HSE06 hybrid DFT run on TiS [P-6m2], Te substituting for S, 1 in 27 finished: substitution energy = 3.0 eV
DFT (PBEsol) run on Cu2Pt3Co [Pmm2, No. 25] finished: computed band gap = 0.0 eV